Simulation summary

Calculations on C8H12B2N4O5 (P2_12_12, #18) with r2SCAN+rVV10 shifted to the HSE06 gap yield an onset of direct absorption at 1 per μm of 5.14 eV, a calculated onset above band gap of 0.30 eV, an onset of direct absorption at 10 per μm of 5.83 eV, a direct absorption at 589 nm of 0.00 per μm and an efficiency of an ideal solar cell 0.5 μm thick by direct absorption of 0.0 %.
Calculations on Hf4AuZnN2 (P-6m2, #187) with DFT (r2SCAN) yield an electrons per atom (filled shells, N 2p) of 4.1 and a band centre from the Fermi level (filled shells, N 2p) of -5.68 eV.
With DFT (r2SCAN), we obtain for SrCu2GeS4 (P3_221, #154) a calculated least direct gap slope with log volume of -4.65 eV and a hydrostatic bulk modulus of 64.7 GPa.
Calculations on Co2NiRh3 (Cmmm, #65) with DFT (r2SCAN) yield a mean Bader basin volume (Co) of 10.4 Å³, a mean Bader basin volume (Ni) of 10.6 Å³ and a mean Bader basin volume (Rh) of 14.8 Å³.
With r2SCAN+rVV10, we obtain for C18H18O2 (P-1, #2) a field gradient Vzz (O) of -18.0 ×10²¹ V/m², a field gradient's asymmetry (O) of 0.28, a quadrupole coupling size (O) of 11.1 MHz and a highest NQR line (O) of 3.29 MHz.
Calculations on CsTmS2 (P6_3/mmc, #194) with r2SCAN+rVV10 yield an electrons per atom (filled shells, Cs 5p) of 5.9, a band centre from the valence band top (filled shells, Cs 5p) of -8.04 eV, an electrons per atom (filled shells, Tm 5d) of 1.8, an electrons per atom (filled shells, S 3p) of 4.9 and a band centre from the valence band top (filled shells, S 3p) of -1.45 eV.
Calculations on LiHoSe2 (R-3m, #166) with r2SCAN shifted to the HSE06 gap (remark: 4f levels left out) yield a calculated onset above band gap of 1.28 eV, an onset of direct absorption at 10 per μm of 3.69 eV, a direct absorption at 589 nm of 0.00 per μm and an efficiency of an ideal solar cell 0.5 μm thick by direct absorption of 0.4 %.
Calculations on Tl2CdGeO4 (Pmn2_1, #31) with r2SCAN+rVV10 yield a mean electron mass of 0.49 electron masses.
Calculations on NbW2Mo8 (C2/m) with DFT (r2SCAN) yield an absorption of a small sphere in water (400 to 700 nm) of 9.5 μm²/μm³ and an absorption of a small sphere in water (700 to 1350 nm) of 4.3 μm²/μm³.
With r2SCAN shifted to the HSE06 gap, we obtain for Rb6Pd2O5 (Cm, #8) an onset of direct absorption at 10 per μm of 1.83 eV and an efficiency of an ideal solar cell 0.5 μm thick by direct absorption of 27.3 %.
With r2SCAN+rVV10, we obtain for Ba3Sb2O (Cmcm, #63) a quadrupole coupling size (O) of 0.298 MHz and a highest NQR line (O) of 0.084 MHz.
Calculations on MgIn4Sn4 (I4/mmm, #139) with DFT (r2SCAN) yield a width of hyperbolic range of 0.00 eV and a mean interband ε2 from 800 to 2500 nm of 95.
With r2SCAN+rVV10, we obtain for Na3CeNp2Te6 (C2/m, #12) a volume of 33 Å³ per atom.
With DFT (r2SCAN), we obtain for Ga2MoO4(SeO3)2 (Pnma, #62) a quadrupole coupling size (Mo) of 5.72 MHz and a highest NQR line (Mo) of 1.60 MHz.
Calculations on Y6GaS4 (Cmcm, #63) with DFT (r2SCAN) yield a states at the Fermi level of 0.49 per eV per atom.
With r2SCAN+rVV10, we obtain for BaZnBiSb (I4/mmm, #139) (remark: metallic, and in good metals electrons carry most of the heat) a bulk over shear modulus of 1.63, a longitudinal sound speed of 3.22 km/s, a transverse sound speed of 1.87 km/s, a mean sound speed of 2.08 km/s, a Debye temperature of 197 K and a minimum lattice thermal conductivity of 0.39 W/(m K).
With r2SCAN+U, we obtain for BaV(PO4)2 (P-1, #2) an electron density of states mass of 4.8 m_e, an effective density of conduction states at 300 K of 2.6e+20 per cm³, a distance to the next conduction band of its spin of 0.00 eV, a distance to the conduction bottom of the other spin of 0.80 eV, a hole mass of 5.2 m_e and a hole density of states mass of 4.6 m_e.
Calculations on the 121Sb Mössbauer spectrum of MnSbPoO6 (Cc) with DFT (r2SCAN) yield an isomer shift against InSb (Sb) of 7.73 mm/s, a quadrupole coupling (Sb) of -3.41 mm/s, a field gradient Vzz (Sb) of 7.78 ×10²¹ V/m² and a field gradient's asymmetry (Sb) of 0.23.
Calculations on Ti2Rh9Sn (P4/mmm) with DFT (r2SCAN) yield a nearest neighbours (Ti–Rh) of 2.65 Å, a nearest neighbours (Rh–Rh) of 2.69 Å and a nearest neighbours (Rh–Sn) of 2.73 Å.
Calculations on Mg2Co3P (R-3m) with DFT (r2SCAN) yield a colour CIELAB (L*) of 82, a colour CIELAB (a*) of 0.00, a colour CIELAB (b*) of 7 and a colour CIELAB (C*) of 7.
Calculations on ScMg5 (P4/mmm, #123) with DFT (r2SCAN) yield an elastic constant (C11) of 69.3 GPa, an elastic constant (C12) of 19.6 GPa, an elastic constant (C13) of 42.6 GPa, an elastic constant (C33) of 37.0 GPa, an elastic constant (C44) of 52.2 GPa and an elastic constant (C66) of 36.4 GPa.
Calculations on BaAg2In2 (I4/mmm, #139) with DFT (r2SCAN) yield a field gradient Vzz (In) of -5.89 ×10²¹ V/m², a field gradient's asymmetry (In) of 0.00, a quadrupole coupling size (In) of 110 MHz and a highest NQR line (In) of 18.3 MHz.
Calculations on C22H24O8 (P-1) with r2SCAN+rVV10 shifted to the HSE06 gap yield a refractive index at long wavelengths of 1.73, an electronic permittivity of 2.98, a refractive index at 589 nm of 1.77, a birefringence at long wavelengths of 0.286, a birefringence at 589 nm of 0.328 and a Abbe number of 25.
With r2SCAN+U, we obtain for orthorhombic terbium cobaltite an elastic constant (C11) of 307 GPa, an elastic constant (C12) of 136 GPa, an elastic constant (C13) of 188 GPa, an elastic constant (C22) of 419 GPa, an elastic constant (C23) of 140 GPa and an elastic constant (C33) of 334 GPa.